SiO2/Si3N4, Si atom (bonded to 1 O at 1.64 Å and 3 N at 1.75 to 1.78 Å; 3.6 Å from the defect's centre; 1.6 Å into the amorphous Si3N4 from the interface) at an N vacancy with added Cl (charge +2; 1.9 Å into the amorphous SiO2 from the interface) in a stack by PBEsol ΔSCF on HSE06 geometries (remark: atoms' shifts narrowly missed their lab check; one small model of the interface; atoms move off their sites; the frozen core made Si's shifts 12% too large in test molecules) -> ΔBE(Si 2p) vs. the interior mean of defect-free amorphous Si3N4 1.86 eV, initial-state part of ΔEB(Si 2p) w.r.t. the mean EB of interior sites in amorphous Si3N4 with the defect absent 1.74 eV, core-hole screening part of the silicon 2p XPS peak shift from the mean position inside the defect-free amorphous Si3N4 layer 0.12 eV
initially bare MgO(100) after substitution of 8.5 O/nm² by S, 1.41 nm² surface cell by r2SCAN+rVV10 (remark: a rebuilt layer, which a real surface needn't reach) -> total number of ruptured back bonds in the cell 8